DFT results

According to PBE0-D3(BJ)/SMD//B3LYP-D4, the aqueous cleavage of the Mo-O bond of MoO2(OH)-OMoO2OH (a cluster model of MoO3) by water (3 further explicit waters, in pure water, hydrolysis) (remark: this method missed its lab check; rough, as its top isn't a saddle; the metal has fewer neighbors than in many solids, so may react far more easily than its film; the metal may hold too few waters; ωB97M-V's barriers on metals are below measured ones; forms with a further bridge, which can be much lower, were left out) has a free energy of activation ΔG$_{act}$ (25 °C, max. rise from reactants or any prior minimum) of 25.6 kJ mol⁻¹ and a decadic logarithm of the Eyring–Polanyi rate per bond in s⁻¹ at 25 °C in neat water of 8.3.
At the r2SCAN level, a Ga atom (bonded to 6 O; to 5 O without the defect; 3.49 Å from the defect) at an O vacancy holding one H (charge -1; as H on metal; the missing O was bonded to 3 In and 1 Zn; nearest metals Zn at 1.5 Å, Zn at 1.7 Å, Zn at 1.8 Å, Zn at 2.4 Å and Zn at 3.2 Å) in amorphous InGaZnO$_4$ (remark: not checked against measurements; a learned potential made the glass; metals trap two of the electrons, and in HSE06 such forms are almost never as stable as charge +1; includes a lasting rearrangement of the glass; without the cell's charged background, about 0.2 eV higher per unit of positive charge; with the core hole its sign may differ) shows an initial-state ΔBE(Ga 1s) vs. the Ga mean in the defect-free film of 0.27 eV and an initial-state Ga 1s core-level binding energy shift relative to the same atom in the defect-free structure of -0.02 eV.
At the PBE0-D3(BJ) level, the gas-phase reaction Se(NHtBu)2 → Se(NHtBu) + NHtBu shows a Se-L bond length in the reactant (L = leaving ligand, bound through N) of 1.829 Å, a total Wiberg-Mayer bond order to the leaving ligand of 0.95, a compliance-based force constant of the bond that breaks of 269 N/m, a net Bader charge on the leaving group in the reactant of -0.37 e and a bond snapping energy (electronic, unrelaxed fragments) of 228 kJ mol⁻¹.
At the LDA level, wurtzite AlN with Ca on 16.7% of the cation sites and Si on 16.7% of the cation sites ((0001) film at -2% biaxial strain, one quasi-random Al32Ca8Si8N48 cell, single domain) (remark: not checked against measurements) shows a C11 of 330 GPa, a C12 of 152 GPa, a C13 of 112 GPa, a C33 of 329 GPa and a C44 of 80 GPa.
According to DD-r2SCAN, the (F$_{O}$–N$_{O}$) defect complex in theta-Al$_2$O$_3$ (lowest-energy structure taken separately for each charge) (remark: not checked against measurements) has a (0/−2) CTL above the VBM of 7.84 eV, a rate of change with pressure of E$_T$ − E$_V$ for the (0/-2) level of 16 meV/GPa and a pressure dependence of the (0/-2) level depth below E$_C$, d(E$_C$ − E$_T$)/dP of 29 meV/GPa.
According to LAK on r2SCAN geometries, a Ga atom (bonded to 4 O at 1.82 to 1.93 Å) in a-InGaZnO (In:Ga:Zn = 5:1:6) (quenched structure 1, no defects) (remark: such values missed their lab check; a learned potential made the glass) has a gallium-71 quadrupolar coupling C_Q of 18.2 MHz.
According to HSE06, strontium-doped tetragonal Hf$_{0.75}$Zr$_{0.25}$O$_2$ (space group P42/nmc) with Sr on 3.12% of its cation sites and compensating vacancies on 1.56% of its O sites (fully relaxed, single Hf$_{23}$Zr$_8$SrO$_{63}$ SQS) (remark: the same calculation in r2SCAN+rVV10 missed its lab check; the tetragonal cell is distorted, and is tetragonal only on average; linear only in small fields) has an average low-frequency dielectric constant at constant strain of 26.8, a minimum principal static dielectric constant (clamped, constant strain) of 24.2, a second-largest principal static permittivity at constant strain of 27.4 and a largest principal low-frequency dielectric constant, clamped (fixed strain) of 28.7.
According to transition-state theory on rev-vdW-DF2//r2SCAN+rVV10 (no better than guessing on published processes), the initial uptake of Mo(C6H6)2 with no inhibitor on pristine Mo(110) against a methylated amorphous SiO$_2$ model of SiOCH bearing 2.8 Si-CH$_3$ and 1.4 OH groups per nm² (10 Pa precursor partial pressure) (remark: this method missed its lab check on sticking probabilities; first steps on ideal surfaces, not a film's selectivity; one patch of a glass that a learned potential made; the slab may have a lower form; this approach missed its lab check on selectivity; uptake on Mo(110) may be too high; uptake on SiOCH may be too low) has a log10(R_Mo(110)/R_SiOCH) for uptake at 150 °C of 14.7.
According to PBE0-D3(BJ)//ωB97X-D3(BJ), the reaction SiF$_2$Br(g) + e⁻ → SiFBr⁺(g) + F(g) + 2e⁻ (remark: not checked against measurements) has a thermochemical threshold at 0 K of 14.32 eV.
At the HSE06 level, wurtzite AlN with 8.33% of the anions replaced by As (supercell of Al$_{48}$N$_{44}$As$_4$, σ$_{ij}$ = 0 for all components) (remark: not checked against measurements) shows a cell parameter a of 3.177 Å and a lattice parameter c of 5.081 Å.
According to a collision-limit estimate on PBE0-D3(BJ) with Lindemann falloff, the gas-phase reaction Co(acac)2 → Co(acac) + acac (acac: acetylacetonate) (remark: not checked against measurements) has a log10(k$_{max}$ / s⁻¹) at 300 °C in 100 Pa N$_2$, with k$_{max}$ an upper bound on the rate constant of -19.5.
According to r2SCAN + defect scattering theory, tetragonal Zr$_2$Si in No. 140 (remark: not checked against measurements; this defect holds the excess only above a site fraction of about 7e-05 at 400 °C) has a Δρ$_0$ per at.% excess Zr, Zr_Si antisite-compensated, dilute limit of 78.9 uOhm cm.